H in an interstitial position at the (113) twin GB of C54 TiSi₂, 1 solute atom per 0.72 nm², axes chosen with a < b < c
functional: RPBE
remark: not checked against measurements; the fracture surfaces are metastable
Rice-Wang strengthening energy per solute atom (positive = strengthening, negative = embrittling), solute left at its as-cleaved site: -0.46 eV

C in place of one Si atom 4.2 Å below the Si-terminated TaSi2(10-12) surface
functional: r2SCAN+rVV10 on rescaled rev-vdW-DF2 geometries
remark: the same calculation in rev-vdW-DF2 missed its lab check on pure metals
ΔE for host + CH₄(g) → host with C in place of one Si + 2 H₂(g) + Si(s): 4.51 eV

reaction of adsorbed Rh(CH₂CHCH₂)(CO)₂ with adsorbed H to form adsorbed Rh(CO)₂ and CH₃CHCH₂ on silicon-terminated RhSi(011) (MnP-type structure with b < a < c)
functional: harmonic transition-state theory on r2SCAN+rVV10//rev-vdW-DF2
remark: the same calculation in rev-vdW-DF2 missed its lab check on barriers; only an estimate, as no saddle converged
common logarithm of the rate constant of the forward reaction in s⁻¹ per site, at 200 °C and unit coverages: 8.7
common logarithm of the rate constant of the forward reaction in s⁻¹ per site, at 300 °C and unit coverages: 9.5
common logarithm of the rate constant of the forward reaction in s⁻¹ per site, at 400 °C and unit coverages: 10.1
log10 of the reverse reaction rate per site in s⁻¹ at unit coverages and 300 °C: 5.4

molecular N₂ trapped interstitially in an amorphous In/Ga/Zn oxide, In:Ga:Zn = 1:1:2, adjacent to a void, where the charge 0 state is an N₂ molecule with no metal bound to either N, Fermi energy at the conduction band edge, relative to gaseous N₂
functional: HSE06 (relaxed in HSE06)
remark: a learned potential made the glass; not checked against measurements; without dispersion; one site in one model
formation energy of the defect in the 0 charge state: 0.67 eV